First-principles data

| crystal | space group | case | lab value | method | remark | result |
|---|---|---|---|---|---|---|
| tetragonal AlMnSi | P4/mmm, no. 123 | - | - | r2SCAN | - | volume 11.9 Å³/atom |
| hexagonal Ti3Zn2O8 | P63mc, no. 186 | - | - | r2SCAN | - | bulk modulus 164 GPa |
| monoclinic Sn4FeCd5Mg2O16 | P2, no. 3 | - | - | r2SCAN+U | - | bulk modulus 142 GPa |
| monoclinic Pb3(PO4)2 (lead(II) phosphate) | C2/c, no. 15 | - | - | r2SCANh | - | calculated band gap 4.56 eV |
| rock-salt scandium antimonide | Fm-3m, no. 225 | - | bulk modulus = 58 GPa | r2SCAN | - | bulk modulus 71 GPa |
| rhombohedral GeMoO4 | R-3m, no. 166 | - | - | r2SCAN | - | volume 13.0 Å³/atom |
| monoclinic Cu2Sr3O4 | C2/c, no. 15 | - | - | r2SCAN | - | density 5.42 g/cm³; energy above competing phases 63 meV/atom; cohesive energy 4.87 eV/atom |
| monoclinic Au2CuGeP2 | Pc, no. 7 | - | - | r2SCAN+rVV10 | - | density 9.00 g/cm³; energy above competing phases 75 meV/atom; cohesive energy 3.88 eV/atom; states at Fermi level 0.11 per eV per atom |
| NiMo6Te6 | C2/m | - | - | r2SCAN+rVV10 | - | shear modulus 18 GPa; Young's modulus 46 GPa |
| rhombohedral Ir2Ba3O9 (11-20) | R-3c, no. 167 | - | - | r2SCAN | - | surface energy 0.64 J/m2 |
| monoclinic MoTiCrO6 | P21/c, no. 14 | - | - | r2SCAN+U | - | calculated least direct gap 1.01 eV |
| monoclinic Cr2Al3Cu5O10 | C2/m, no. 12 | - | - | r2SCAN+U | - | formation energy -2.13 eV/atom |
| anatase hafnia | - | - | HfO2 (phase not stated): density = 10.108 g/cm³ (X-ray diffraction), cohesive energy = 7.815 eV per atom (heats of formation) | r2SCAN | - | density 8.32 g/cm³; cohesive energy 7.78 eV/atom |
| L12 Fe3Ge (221) | - | - | - | r2SCAN | - | surface energy 1.97 J/m2 |
| rhombohedral Ga3In5Tl3AuCs8 | R-3, no. 148 | - | - | DD-r2SCANH with spin-orbit coupling | - | excess of the least direct gap over the band gap by DD-r2SCANH 0.08 eV |
| monoclinic AlB3C3 | C2/m, no. 12 | - | - | r2SCAN | - | shear modulus 90 GPa; Young's modulus 233 GPa |
| monoclinic WNiCu2O5 | C2/m, no. 12 | - | - | r2SCAN+U | - | volume 12.7 Å³/atom |
| orthorhombic AsF3 (arsenic(III) fluoride) | Pnma, no. 62 | - | - | r2SCAN+rVV10 | - | volume 15.3 Å³/atom |
| rhombohedral LiSbF6 (lithium hexafluoroantimonate(V)) | R-3, no. 148 | ion: Li, by: vacancy, directions: 1 | - | a search for hops corrected in HSE06 (with a learned potential, which alone relaxed some or all structures) | - | migration barrier for Li by vacancies along the easiest path, by HSE06 0.84 eV |
| orthorhombic CoPd2Si (100) | Pnma, no. 62 | - | - | r2SCAN | - | work function 4.82 eV |
| trigonal Ta2Hf2MgC2 | P-3m1, no. 164 | - | - | r2SCAN | - | density 11.38 g/cm³; energy above competing phases 44 meV/atom; cohesive energy 7.11 eV/atom |
| tetragonal Pd5NiTe | P4/mmm, no. 123 | j: 0.1, double counting: fixed, bands: r2scan, kelvin: 600 | - | r2SCAN+DMFT at 600 K with J = 0.1 eV and a fixed double counting, paramagnetic | - | paramagnet's gap by DMFT 0.0 eV; paramagnet's largest lasting local moment along one axis by DMFT 0.81 μB; largest instantaneous local moment along one axis by DMFT 1.02 μB |
| triclinic Ga2SiO3 | P-1, no. 2 | - | - | r2SCAN | - | volume 14.6 Å³/atom |
| monoclinic BeB2O4 | Pc, no. 7 | - | - | AFQMC on cohesion (against r2SCAN) | - | correction by AFQMC to the cohesive energy -0.07 eV per atom |
| orthorhombic N2SeS2Cl | Pbca, no. 61 | - | - | HSE06+D3 | - | calculated least direct gap 2.06 eV; density 2.92 g/cm³; energy above competing phases 437 meV/atom |
| hexagonal CuPt4Sb3 | P6/mmm, no. 191 | - | - | r2SCAN+rVV10 | - | formation energy -0.03 eV/atom |
| orthorhombic Tm2S3 (thulium sesquisulfide) | Immm, no. 71 | - | Tm2S3 (novel type): density = 6.06 g/cm³ (after shock compression) | r2SCAN | - | density 5.81 g/cm³ |
| cubic Al3Fe3Ge4 | Im-3m, no. 229 | - | - | r2SCAN | - | shear modulus 56 GPa; Young's modulus 141 GPa |
| tetragonal PtMgCa4Si2 (321) | I4/mcm, no. 140 | - | - | r2SCAN | perhaps lowered by a distortion | surface energy 0.89 J/m2 |
| monoclinic VZn3O5 | P21, no. 4 | - | - | r2SCAN+U | - | volume 13.2 Å³/atom |
| triclinic Mo2Ni3N4 | P-1, no. 2 | - | - | r2SCAN | - | volume 9.6 Å³/atom |
| monoclinic NiZnCuO3 | Cm, no. 8 | - | - | r2SCAN+U | - | formation energy -1.19 eV/atom |